Q: What does r²SCAN give for Si4Sn3Ge (P-43m, no. 215)?
A: The shear modulus (Hill average) is 46.03 GPa, the Young's modulus (Hill average) is 112.5 GPa, the energy of mixing from SiSn and SiGe in the F-43m structure is 27.30 meV/atom, the Poisson's ratio (Hill average) is 0.222, the Vickers hardness (empirical estimate) is 6.950 GPa and the longitudinal speed of sound in a polycrystal is 5.426 km/s.

Task: estimate the PET-OMat-S (machine-learned potential) result for Al4P3N (P-43m).
Answer: shear modulus (Hill average) 54.50 GPa, Young's modulus (Hill average) 138.1 GPa, highest zone-centre vibration of the computed cell 493.2 cm⁻¹, energy of mixing from AlN and AlP in the F-43m structure 171.1 meV/atom, Poisson's ratio (Hill average) 0.267 and Vickers hardness (empirical estimate) 8.229 GPa

Task: estimate the SevenNet-0 (machine-learned potential) result for In3NPAs (Imm2, no. 44).
Answer: shear modulus (Hill average) 18.19 GPa, Young's modulus (Hill average) 49.59 GPa, Poisson's ratio (Hill average) 0.363, Vickers hardness (empirical estimate) 2.746 GPa, longitudinal speed of sound in a polycrystal 3.941 km/s and transverse speed of sound in a polycrystal 1.825 km/s

Task: estimate the MACE-MPA-0 (machine-learned potential) result for Mn2NiAg (P4/mmm, no. 123).
Answer: shear modulus (Hill average) 46.72 GPa, Young's modulus (Hill average) 123.3 GPa, elastic constant C11 169.7 GPa, elastic constant C12 63.83 GPa, elastic constant C13 105.8 GPa and elastic constant C33 134.8 GPa

Q: What does SevenNet-l3i5+D3(BJ) (machine-learned potential) give for Rb4Ca3CdCl12 (Im-3m, no. 229)?
A: The shear modulus (Hill average) is 13.21 GPa, the Young's modulus (Hill average) is 34.22 GPa, the highest zone-centre vibration of the computed cell is 280.2 cm⁻¹, the Poisson's ratio (Hill average) is 0.295, the longitudinal speed of sound in a polycrystal is 4.064 km/s and the transverse speed of sound in a polycrystal is 2.190 km/s.

Task: estimate the PBE result for Cs2CdF4 (I4/mmm, no. 139).
Answer: shear modulus (Hill average) 13.36 GPa, Young's modulus (Hill average) 35.12 GPa, elastic constant C11 58.63 GPa, elastic constant C12 17.27 GPa, elastic constant C13 19.98 GPa and elastic constant C33 52.09 GPa

Q: What does PBE give for Ga3PAsSb (Imm2)?
A: The shear modulus (Hill average) is 37.49 GPa and the Young's modulus (Hill average) is 92.20 GPa.

Task: estimate the Stillinger-Weber (force field) result for Cd6Te3S2Se (Cm, no. 8).
Answer: shear modulus (Hill average) 26.09 GPa, Young's modulus (Hill average) 66.44 GPa, highest zone-centre vibration of the computed cell 353.6 cm⁻¹ and energy of mixing from Cd6S5Se and Cd6Te5Se in the Cm structure 21.66 meV/atom